DFT results

the gas-phase reaction [ZnH(NH2)]2 → 2 ZnH(NH2) was studied in a collision-limit estimate on CCSD(T)//PBE0-D3(BJ) (remark: not checked against measurements), where its log10 of the upper limit to the high-pressure-limit rate constant (s⁻¹) at 200 °C equals 2.3, its log10 of the upper limit to the high-pressure-limit rate constant (s⁻¹) at 300 °C equals 5.1 and its log10 of the upper limit to the high-pressure-limit rate constant (s⁻¹) at 400 °C equals 7.0.

the gas-phase reaction GaMe3(PMe3) → GaMe3 + PMe3 was studied in a collision-limit estimate on ωB97M-V//PBE0-D3(BJ) (remark: not checked against measurements), where its log10 of the upper limit to the high-pressure-limit rate constant (s⁻¹) at 200 °C equals 10.4, its log10 of the upper limit to the high-pressure-limit rate constant (s⁻¹) at 300 °C equals 11.7 and its log10 of the upper limit to the high-pressure-limit rate constant (s⁻¹) at 400 °C equals 12.6.

Within a collision-limit estimate on ωB97M(2)//PBE0-D3(BJ), the gas-phase reaction [ZnPh2]2 → 2 ZnPh2 (remark: not checked against measurements; the dimer is a loose pair) is found to have a log10 of the upper limit to the high-pressure-limit rate constant (s⁻¹) at 200 °C of 12.6.

the gas-phase reaction ZnMe(Me-amd) → ZnMe + Me-amd (Me-amd: N,N'-dimethylacetamidinato) was studied in a collision-limit estimate on PBE0-D3(BJ) (remark: not checked against measurements), where its log10 of the upper limit to the high-pressure-limit rate constant (s⁻¹) at 200 °C equals -19.4, its log10 of the upper limit to the high-pressure-limit rate constant (s⁻¹) at 300 °C equals -12.8 and its log10 of the upper limit to the high-pressure-limit rate constant (s⁻¹) at 400 °C equals -8.2.

the gas-phase reaction BMe2(SH) → BMe2 + SH was studied in a collision-limit estimate on PBE0-D3(BJ) (remark: not checked against measurements), where its log10 of the upper limit to the high-pressure-limit rate constant (s⁻¹) at 200 °C equals -31.3, its log10 of the upper limit to the high-pressure-limit rate constant (s⁻¹) at 300 °C equals -22.6 and its log10 of the upper limit to the high-pressure-limit rate constant (s⁻¹) at 400 °C equals -16.5.

Within a collision-limit estimate on ωB97M(2)//PBE0-D3(BJ), the gas-phase reaction LaCp3(NH3) → LaCp3 + NH3 (remark: not checked against measurements) is found to have a log10 of the upper limit to the high-pressure-limit rate constant (s⁻¹) at 200 °C of 8.3, a log10 of the upper limit to the high-pressure-limit rate constant (s⁻¹) at 300 °C of 9.7 and a log10 of the upper limit to the high-pressure-limit rate constant (s⁻¹) at 400 °C of 10.7.

the gas-phase reaction Rh(acac)(C2H4)2 → Rh(acac)(C2H4) + C2H4 (acac: acetylacetonato) was studied in a collision-limit estimate on ωB97M-V//PBE0-D3(BJ) (remark: not checked against measurements), where its log10 of the upper limit to the high-pressure-limit rate constant (s⁻¹) at 200 °C equals 1.4, its log10 of the upper limit to the high-pressure-limit rate constant (s⁻¹) at 300 °C equals 4.5 and its log10 of the upper limit to the high-pressure-limit rate constant (s⁻¹) at 400 °C equals 6.6.

Within a collision-limit estimate on CCSD(T)//PBE0-D3(BJ), the gas-phase reaction WOI4 → WOI3 + I (remark: not checked against measurements) is found to have a log10 of the upper limit to the high-pressure-limit rate constant (s⁻¹) at 200 °C of 5.1, a log10 of the upper limit to the high-pressure-limit rate constant (s⁻¹) at 300 °C of 7.3 and a log10 of the upper limit to the high-pressure-limit rate constant (s⁻¹) at 400 °C of 8.8.

the gas-phase reaction Nb(OMe)5 → Nb(OMe)4 + OMe was studied in a collision-limit estimate on CCSD(T)//PBE0-D3(BJ) (remark: not checked against measurements), where its log10 of the upper limit to the high-pressure-limit rate constant (s⁻¹) at 200 °C equals -23.3, its log10 of the upper limit to the high-pressure-limit rate constant (s⁻¹) at 300 °C equals -15.9 and its log10 of the upper limit to the high-pressure-limit rate constant (s⁻¹) at 400 °C equals -10.8.

the gas-phase reaction PCl5 → PCl4 + Cl was studied in a collision-limit estimate on PBE0-D3(BJ) (remark: not checked against measurements), where its log10 of the upper limit to the high-pressure-limit rate constant (s⁻¹) at 200 °C equals -6.6, its log10 of the upper limit to the high-pressure-limit rate constant (s⁻¹) at 300 °C equals -2.2 and its log10 of the upper limit to the high-pressure-limit rate constant (s⁻¹) at 400 °C equals 0.8.

the gas-phase reaction Ti(MeCp)(OtBu)3 → Ti(MeCp)(OtBu)2 + OtBu was studied in a collision-limit estimate on ωB97M-V//PBE0-D3(BJ) (remark: not checked against measurements), where its log10 of the upper limit to the high-pressure-limit rate constant (s⁻¹) at 200 °C equals -17.3, its log10 of the upper limit to the high-pressure-limit rate constant (s⁻¹) at 300 °C equals -10.5 and its log10 of the upper limit to the high-pressure-limit rate constant (s⁻¹) at 400 °C equals -5.8.

the gas-phase reaction [Ti(OMe)4]2 → 2 Ti(OMe)4 was studied in a collision-limit estimate on ωB97M(2)//PBE0-D3(BJ) (remark: not checked against measurements), where its log10 of the upper limit to the high-pressure-limit rate constant (s⁻¹) at 200 °C equals 8.7, its log10 of the upper limit to the high-pressure-limit rate constant (s⁻¹) at 300 °C equals 10.6 and its log10 of the upper limit to the high-pressure-limit rate constant (s⁻¹) at 400 °C equals 11.9.

Within a collision-limit estimate on ωB97M-V//PBE0-D3(BJ), the gas-phase reaction AsH2(OH) → AsH2 + OH (remark: not checked against measurements) is found to have a log10 of the upper limit to the high-pressure-limit rate constant (s⁻¹) at 200 °C of -17.6, a log10 of the upper limit to the high-pressure-limit rate constant (s⁻¹) at 300 °C of -11.5 and a log10 of the upper limit to the high-pressure-limit rate constant (s⁻¹) at 400 °C of -7.2.

the gas-phase reaction VO(OH)3 → VO(OH)2 + OH was studied in a collision-limit estimate on CCSD(T)//PBE0-D3(BJ) (remark: not checked against measurements), where its log10 of the upper limit to the high-pressure-limit rate constant (s⁻¹) at 200 °C equals -25.4, its log10 of the upper limit to the high-pressure-limit rate constant (s⁻¹) at 300 °C equals -17.8 and its log10 of the upper limit to the high-pressure-limit rate constant (s⁻¹) at 400 °C equals -12.4.

Within a collision-limit estimate on PBE0-D3(BJ), the gas-phase reaction Hf(NMe2)(OH)3 → Hf(NMe2)(OH)2 + OH (remark: not checked against measurements) is found to have a log10 of the upper limit to the high-pressure-limit rate constant (s⁻¹) at 200 °C of -40.5, a log10 of the upper limit to the high-pressure-limit rate constant (s⁻¹) at 300 °C of -30.5 and a log10 of the upper limit to the high-pressure-limit rate constant (s⁻¹) at 400 °C of -23.5.

Within a collision-limit estimate on r2SCAN-D4//PBE0-D3(BJ), the gas-phase reaction Ti(MeCp)Cl3 → Ti(MeCp)Cl2 + Cl (remark: not checked against measurements) is found to have a log10 of the upper limit to the high-pressure-limit rate constant (s⁻¹) at 200 °C of -24.2, a log10 of the upper limit to the high-pressure-limit rate constant (s⁻¹) at 300 °C of -16.9 and a log10 of the upper limit to the high-pressure-limit rate constant (s⁻¹) at 400 °C of -11.8.